Within r2SCAN meta-GGA, Sr2Pd6SnB (space group R-3m) is found to have a lightness in the CIE L*a*b* color space of 79, an a* value of -6, a yellowness (b*) of 8 and a chroma in the CIE L*a*b* colour space of 11. Sr2RhCu2 (space group Immm) was studied in r2SCAN meta-GGA, where its lightness in the CIE L*a*b* color space equals 78, its a* value equals -1, its yellowness (b*) equals 4 and its chroma in the CIE L*a*b* colour space equals 4. RuPtAl2 (space group Fm-3m) was studied in r2SCAN meta-GGA, where its lightness in the CIE L*a*b* color space equals 72, its a* value equals 3, its yellowness (b*) equals 4 and its chroma in the CIE L*a*b* colour space equals 4. Within r2SCAN meta-GGA, Ca2Rh4GaGe3 (space group P-4m2) is found to have a lightness in the CIE L*a*b* color space of 80, an a* value of 4, a yellowness (b*) of 4 and a chroma in the CIE L*a*b* colour space of 6. Within r2SCAN meta-GGA, Ti2CoNi (space group P4/mmm) is found to have a lightness in the CIE L*a*b* color space of 71, an a* value of 3, a yellowness (b*) of -8 and a chroma in the CIE L*a*b* colour space of 9. Within r2SCAN meta-GGA, BaIrZnIn2 (space group P4/mmm) is found to have a lightness in the CIE L*a*b* color space of 73, an a* value of 2, a yellowness (b*) of -4 and a chroma in the CIE L*a*b* colour space of 5. Cu2Si (space group P-62m) was studied in r2SCAN meta-GGA, where its lightness in the CIE L*a*b* color space equals 82, its a* value equals -1, its yellowness (b*) equals -2 and its chroma in the CIE L*a*b* colour space equals 2. Within r2SCAN meta-GGA, Hf4NSe5 (space group C2/m) is found to have a lightness in the CIE L*a*b* color space of 71, an a* value of -3, a yellowness (b*) of 2 and a chroma in the CIE L*a*b* colour space of 4. Ni3Ir (space group I4/mmm) was studied in r2SCAN meta-GGA, where its lightness in the CIE L*a*b* color space equals 86, its a* value equals 0.00, its yellowness (b*) equals 2 and its chroma in the CIE L*a*b* colour space equals 2. LaSnOS2 (space group P4/nmm) was studied in r2SCAN meta-GGA, where its lightness in the CIE L*a*b* color space equals 55, its a* value equals 2, its yellowness (b*) equals 3 and its chroma in the CIE L*a*b* colour space equals 3. Within r2SCAN meta-GGA, Nb8In (space group I4/mmm) is found to have a lightness in the CIE L*a*b* color space of 82, an a* value of 1, a yellowness (b*) of 7 and a chroma in the CIE L*a*b* colour space of 7. Mg5CuAg6 (space group Immm) was studied in r2SCAN meta-GGA, where its lightness in the CIE L*a*b* color space equals 85, its a* value equals 5, its yellowness (b*) equals -8 and its chroma in the CIE L*a*b* colour space equals 9. Within r2SCAN meta-GGA, Ca2Pt7GaP3 (space group I-4m2) is found to have a lightness in the CIE L*a*b* color space of 78, an a* value of 1, a yellowness (b*) of 5 and a chroma in the CIE L*a*b* colour space of 5. VFeNiSi (space group F-43m) was studied in r2SCAN meta-GGA, where its lightness in the CIE L*a*b* color space equals 76, its a* value equals -2, its yellowness (b*) equals -3 and its chroma in the CIE L*a*b* colour space equals 3. Within r2SCAN meta-GGA, BaNiIn2 (space group Cmcm) is found to have a lightness in the CIE L*a*b* color space of 72, an a* value of 1, a yellowness (b*) of -3 and a chroma in the CIE L*a*b* colour space of 3. TaRh2Zn (space group I4/mmm) was studied in r2SCAN meta-GGA, where its lightness in the CIE L*a*b* color space equals 77, its a* value equals -1, its yellowness (b*) equals -1 and its chroma in the CIE L*a*b* colour space equals 1. Within r2SCAN meta-GGA, Pd2HfGe (space group Cmcm) is found to have a lightness in the CIE L*a*b* color space of 76, an a* value of 0.00, a yellowness (b*) of 0.00 and a chroma in the CIE L*a*b* colour space of 0.00. Within r2SCAN meta-GGA, MoRuRhPt (space group Pmmm) is found to have a lightness in the CIE L*a*b* color space of 87, an a* value of 0.00, a yellowness (b*) of -1 and a chroma in the CIE L*a*b* colour space of 1. Cu9Au2Ge (space group P4/mmm) was studied in r2SCAN meta-GGA, where its lightness in the CIE L*a*b* color space equals 84, its a* value equals 1, its yellowness (b*) equals 5 and its chroma in the CIE L*a*b* colour space equals 5. Within r2SCAN meta-GGA, BaRh2BiSb (space group P21/m) is found to have a lightness in the CIE L*a*b* color space of 75, an a* value of -1, a yellowness (b*) of 13 and a chroma in the CIE L*a*b* colour space of 13. Sc4GeC2As (space group P-6m2) was studied in r2SCAN meta-GGA, where its lightness in the CIE L*a*b* color space equals 79, its a* value equals -4, its yellowness (b*) equals 7 and its chroma in the CIE L*a*b* colour space equals 9. MgPd5P2 (space group Immm) was studied in r2SCAN meta-GGA, where its lightness in the CIE L*a*b* color space equals 79, its a* value equals -3, its yellowness (b*) equals 15 and its chroma in the CIE L*a*b* colour space equals 15. Y3Ag4Sn2Si2 (space group Immm) was studied in r2SCAN meta-GGA, where its lightness in the CIE L*a*b* color space equals 76, its a* value equals 0.00, its yellowness (b*) equals 0.00 and its chroma in the CIE L*a*b* colour space equals 0.00. Within r2SCAN meta-GGA, MnCo4Ga3 (space group Pmmm) is found to have a lightness in the CIE L*a*b* color space of 74, an a* value of 1, a yellowness (b*) of 0.00 and a chroma in the CIE L*a*b* colour space of 1.